Simulation summary

| crystal | case | method | remark | result |
|---|---|---|---|---|
| reaction Mo(CH2CHCH2)Cp(CO)2* → Mo(CH2CHCH2)Cp(CO)* + CO* on Mo(110) precovered with 9.1 CO per nm² | 1.75 nm² cell | r²SCAN+rVV10//rev-vdW-DF2 | the same calculation in rev-vdW-DF2 missed its lab check on clean surfaces' barriers | barrier height from the adsorbed reactant to the transition state 1.43 eV; ETS(covered) − ETS(clean), both relative to the gas phase 3.36 eV |
| dissociation of HCN* into CN* and H* on the Si-terminated Mo3Si(110) surface precovered with 17.7 Si atoms/nm² | 1.35 nm² cell | optB88-vdW//rev-vdW-DF2 | the same calculation in rev-vdW-DF2 missed its lab check on clean surfaces' barriers; the surface itself rearranges; the search may have missed a lower arrangement of the layer; the saddle is mainly another motion than the bond's breaking | barrier height from the adsorbed reactant to the transition state 1.49 eV; transition-state energy referenced to the vapour-phase reactant 0.05 eV |